First-principles data

m-hafnia, Liᵢ-Mg_Hf pair, charge 0, spin 1/2, about C1 symmetry, nucleus: O with 1 Li at 1.97 Å and 3 Hf at 2.08 to 2.25 Å, 2.63 Å from the atom with the most spin; DD-PBE0 on HSE06 geometries (remark: this charge is never the stable one); ¹⁷O A_iso -11.9 MHz; ¹⁷O anisotropic hfi parameter (A∥ − a)/2 -10.2 MHz; net unpaired spin inside the atomic Voronoi polyhedron 0.058 electrons